Formula & Symmetry & Case & Functional & Remark & Specific surface energy [J/m²] & expt. \\
\hline
InScS$_3$ & P6$_3$/mmc & (10$\bar{1}$0) slab, 7.2-Å-thick slab & PBE & - & 0.3 & - \\
CaGa2 & P63/mmc & (10-10) surface, 15.3 Å film & LDA & doubtful: it includes the strain energy of another functional's geometry & 1.6 & - \\
clinopyroxene magnesium metagermanate & C2/c & (001) slab, 5.1-Å-thick slab & PBE+D3(BJ) & doubtful: it includes the strain energy of another functional's geometry & 1.4 & - \\
rock-salt RbCl & Fm-3m & (001) surface, 16.7 Å film & MS2 & doubtful: it includes the strain energy of another functional's geometry & 0.1 & - \\
PbSi$_2$Ge$_3$ & Imm2 & (010) slab, 6.1-Å-thick slab & PBEsol & - & 1.0 & - \\
dhcp cobalt & - & (0001) slab, 4.0-Å-thick slab & PBE & doubtful: it includes the strain energy of another functional's geometry & 2.1 & Co (Fm-3m): mean surface energy 2.282 J/m² (high temperature, near melting point) \\
Au$_3$Bi & Pmmn & (100) slab, 7.0-Å-thick slab & MS2 & doubtful: it includes the strain energy of another functional's geometry & 0.9 & - \\
lithium metagermanate & Cmc2$_1$ & (100) slab, 9.7-Å-thick slab & rigid-ion Morse (force field) & - & 0.7 & - \\
C54 TiGe2 & Fddd & (100) surface, 6.2 Å film & MS2 & doubtful: it includes the strain energy of another functional's geometry & 1.9 & - \\
NaBi & P4/mmm & (101) slab, 14.1-Å-thick slab & LDA+SOC & doubtful: it includes the strain energy of another functional's geometry & 0.4 & - \\
Ni & Fm-3m & (311) surface, 5.2 Å film & PBE & doubtful: it includes the strain energy of another functional's geometry & 2.8 & Ni (Fm-3m): mean surface energy 2.28 J/m² \\
HfTiSi4 & Amm2 & (010) surface, 3.6 Å film & PBE & - & 1.9 & - \\